DFT results

compound  case  theory  remark  initial-state Bader charge of Hf (no core hole) [e]  net Bader charge of the core-ionized hafnium atom, core-hole charge included [e]
HfO2 (amorphous, 6.7 surface F per nm²)  surface Hf atom (bonded to 5 O and F, and to N of the adsorbate; 3.3 Å below the adsorbate-free surface's top heavy atom) beside intact adsorbed pyridine, θ = 0.84 nm⁻²  r2SCAN on r2SCAN+rVV10 geometries  one small patch, and a learned potential made the glass; the surface is metastable, as it has a lower form  2.65  2.79